V-Ni-Pt compound VNi5Pt2 [Pbam]; r²SCAN; enthalpy of formation -0.2 eV per atom